[HSE06] Pb6TeO12 [R3]: calculated minimum direct band gap = 2.15 eV, calculated band gap including spin-orbit coupling = 2.04 eV
[r²SCAN] Sc6Sb2TeI6 [P-3m1]: calculated VBM–CBM gap = 0.00 eV
[PBEsol, with the gap widened to HSE06's] WMoSe4 [P-6m2], carriers: holes: electronic dielectric constant with a scissor shift to the HSE06 band gap = 12.5, static relative permittivity εr with the bandgap opened to match HSE06 = 12.9
[r²SCAN] Ga4Sm9 [I4/m]: crystal density = 7.49 g/cc, energy relative to competing phases = 1 meV atom⁻¹, electronic DOS g(EF) = 0.74 per eV per atom
[r2SCAN+rVV10] Sn3La5O [P63/mcm]: modulus of elasticity in shear = 36 GPa, elastic modulus (E) = 90 GPa
[r2SCAN, for one domain at 0 K] sodium iodate [R3c]: abs(d33) = 24.3 pC/N
[HSE06] Mg2GeSe4 [Pnma]: calculated VBM–CBM gap = 2.41 eV; vs expt.: band gap = 2.02 eV (orthorhombic, single crystal)
[Boltzmann equation in PET-OMat, on a structure that the potential relaxed and DFT didn't] Pd2ZnCu3O6 [Pmmm], temperature: 300: fractional contribution of the wave-like channel to κph at room temperature from the BTE using a machine-learning potential (MLP) = 1.99 %, 4-phonon scattering normalised by total scattering for heat-transporting modes at room temperature (phonon Boltzmann equation, MLFF) = 7.8 %, mean free path above which phonons carry half of the heat at room temperature (Boltzmann transport, machine-learned potential) = 48.0 nm, κL along a at room temperature (MLIP, BTE) = 18.75 W/(m K), phononic thermal conductivity κph parallel to the crystallographic b axis at room temperature from the BTE with a machine learning potential (MLP) = 18.01 W/(m K), κL along c at room temperature (MLIP-BTE) = 14.91 W/(m K)
[r²SCAN] CdTeSe (1 0 0) [P213]: E_vac − E_VBM = 4.99 eV
[r2SCANh] alpha-zinc diphosphide: net magnetic moment μ = 0.00 μB per atom
[r2SCAN+rVV10] Sn3PbO8 [P2]: bulk modulus K = 185 GPa
[r²SCAN] CaHfTeO6 [P312]: modulus of elasticity in shear = 52 GPa, elastic modulus (E) = 134 GPa